transition-state theory on rev-vdW-DF2//r2SCAN+rVV10 predicts that the etch step (*O)SiF3 + H2(g) → *OH + SiHF3(g) (H2 breaking the last Si-O back bond; once the site has reacted with 2 HF) on amorphous SiO2 surface bearing 4.1 OH per square nanometer (initial coordination shell of the reacting Si: 3 F at 1.56, 1.57 and 1.57 Å plus 1 O at 1.60 Å, scissile bond 1.60 Å, supercell area 1.45 nm²) (remark: r2SCAN+rVV10 missed its lab check on barriers; one patch of a glass that a learned potential made; one site of one small amorphous model; the surface is metastable, as it has a lower form) has a log₁₀ of the barrier-crossing rate (s⁻¹ per free site) from the gas phase at 25 °C and 1 Torr of -34.8, a log₁₀ of the barrier-crossing rate (s⁻¹ per free site) from the gas phase at 250 °C and 1 Torr of -18.3 and a log₁₀ of the barrier-crossing rate (s⁻¹ per free site) from the gas phase at 600 °C and 1 Torr of -9.5.
r2SCAN meta-GGA gives an In atom (bonded to 5 O; 3.54 Å from the defect) at an O vacancy holding two H (charge +2; as one H on metal and a hydroxyl; the missing O was bonded to 1 In and 3 Zn; nearest metals Zn at 1.9 Å, In at 1.9 Å, Zn at 2.0 Å, Zn at 3.1 Å and Zn at 3.2 Å) in amorphous InGaZnO4 of low density (4.75 g/cm³) (remark: not checked against measurements; a learned potential made the glass; without the cell's charged background, about 0.2 eV higher per unit of positive charge; with the core hole its sign may differ) an initial-state In 1s core-level binding energy shift relative to the In average in the defect-free film of 0.16 eV and an initial-state ΔBE(In 1s) vs. the same atom without the defect of -0.01 eV.
HSE06 ΔSCF on r2SCAN+rVV10 geometries gives an F atom (bonded to Si of the surface; one of 2 alike) of reacted F2 (split into 2 × F (on Si)) on Si(110) slab with every first-layer Si singly terminated by H (adsorption density 0.80 nm⁻²) (remark: not checked against measurements; other products may be lower) a BE(F 1s) − BE(F 1s, F bonded to F in F2 gas) of -6.23 eV.
r2SCAN meta-GGA predicts that potassium at an interstitial site in α-N4Si3 (remark: this charge state isn't settled) has a Q_Bader(K), q = -1 of 0.74 e.
r2SCAN+rVV10 gives a free-standing (110) film of 8 cation layers cut from monoclinic (P21/c) HfO2 (2×1 cell, bare) (remark: this method missed its lab check) a bulk-referenced out-of-plane strain between cation planes 1 and 2 (labeled from the surface, two-face average) of -16.5 %, a bulk-referenced out-of-plane strain between cation planes 2 and 3 (labeled from the surface, two-face average) of 7.3 %, a bulk-referenced out-of-plane strain between cation planes 3 and 4 (labeled from the surface, two-face average) of -5.1 % and a bulk-referenced out-of-plane strain between cation planes 4 and 5 (labeled from the surface, two-face average) of 2.9 %.
optB88-vdW//rev-vdW-DF2 gives the reaction of adsorbed IrCl(CO)3 with adsorbed BH2 to form adsorbed Ir(CO)3 and BH2Cl on Ir(111) (remark: the same calculation in rev-vdW-DF2 missed its lab check; only an estimate, as no saddle converged; further bonds break past the saddle) a reaction barrier referenced to the separately adsorbed reactants of 0.51 eV.
r2SCAN+rVV10//rev-vdW-DF2 predicts that adsorbed BH2OC(CH3)(CHC(CH3)(O)) on Rh(211) (remark: the same calculation in rev-vdW-DF2 missed its lab check on binding energies; some starts fell apart, so it may be short-lived; the slab's lower magnetic state isn't used) has a harmonic Gibbs free energy of adsorption at 10 Pa and 200 °C of -1.92 eV, a harmonic Gibbs free energy of adsorption at 10 Pa and 300 °C of -1.62 eV and a harmonic Gibbs free energy of adsorption at 10 Pa and 400 °C of -1.32 eV.
RPBE//rev-vdW-DF2 gives an adlayer of PhEt on Ru(10-11) (1.59 nm² cell, PhEt: ethylbenzene) (remark: not checked against measurements) an E_ads per adsorbate at 0.6 nm⁻² (average, negative = bound) of -0.75 eV, an E_ads per adsorbate at 1.3 nm⁻² (average, negative = bound) of -0.64 eV, an E_ads per adsorbate at 1.9 nm⁻² (average, negative = bound) of -0.49 eV and an E_ads per adsorbate at 2.5 nm⁻² (average, negative = bound) of -0.09 eV.
r2SCAN+rVV10 gives polar orthorhombic (Pca21) Hf0.5Zr0.5O2 with Ca on 3.12% of the cation sites and compensating vacancies on 1.56% of the O sites ((001) film at +3% biaxial strain, one quasi-random Zr16Hf15CaO63 cell) a Ca effective coordination number of 5.9, a mean interatomic distance from Ca to its bonded neighbors of 2.333 Å, a Hf effective coordination number of 6.4, a mean interatomic distance from Hf to its bonded neighbors of 2.138 Å, a Zr effective coordination number of 6.4 and a mean interatomic distance from Zr to its bonded neighbors of 2.155 Å.
harmonic transition-state theory on optB88-vdW//rev-vdW-DF2 gives the dissociation of adsorbed AlF2 into adsorbed AlF and F on Mo(111) (remark: the same calculation in rev-vdW-DF2 missed its lab check on barriers) a log10 k_fwd (s⁻¹) at 200 °C of 6.2, a log10 k_fwd (s⁻¹) at 300 °C of 7.5, a log10 k_fwd (s⁻¹) at 400 °C of 8.4 and a log₁₀(k_−1/s⁻¹), reverse step, per site with θ = 1 for each reacting adsorbate, T = 300 °C of 10.4.
ωB97M-V/SMD//B3LYP-D4 gives the aqueous cleavage of the Si-C bond of Si(OH)3-CH3 (a cluster model of a low-k organosilicate) by acid hydrolysis with H3O⁺ (3 further explicit waters, etchant at 1 mol/L, dissociative path) (remark: this method missed its lab check; no saddle was found, so a constrained structure stands in for it; probably too high, as the hydronium must stay beside the bond) a Gibbs energy at 25 °C of the second transition state, where the silicon–oxygen bond forms, referenced to infinitely separated reactants of 143.5 kJ mol⁻¹.
r2SCAN + Boltzmann transport with a constant relaxation time gives YPt2Si2 (I4/mmm) (r2SCAN structure) (remark: this method missed its lab check on Hall coefficients for a constant mean free path) a normal Hall coefficient at 295 K (low field along a, negative for n-type conduction) of 1.76 ×10⁻¹⁰ m³/C, an ordinary part of the weak-field Hall coefficient at 295 K for H//c (R_H < 0 if electron-like) of -1.38 ×10⁻¹⁰ m³/C and a direction-averaged initial slope dρ_H/dB of the ordinary Hall resistivity at 295 K (negative if electron-like) of 0.715 ×10⁻¹⁰ m³/C.
harmonic transition-state theory on optB88-vdW//rev-vdW-DF2 gives scission of surface-bound C2H5 into surface-bound CH3 and CH2 on Cu(111) (remark: the same calculation in rev-vdW-DF2 missed its lab check on barriers) a log10 k_fwd (s⁻¹) at 200 °C of -3.2, a log10 k_fwd (s⁻¹) at 300 °C of -0.4, a log10 k_fwd (s⁻¹) at 400 °C of 1.6 and a log₁₀(k_−1/s⁻¹), reverse step, per site with θ = 1 for each reacting adsorbate, T = 300 °C of 8.1.
RPBE-D3//r2SCAN+rVV10 predicts that P(OEt)3 adsorbed on hydroxylated α-Al2O3(0001), with 15.3 bridging OH per nm² (molecularly adsorbed at 0.73 per nm²) (remark: not checked against measurements) has an adsorption energy E_ads (negative = exothermic) of -1.01 eV.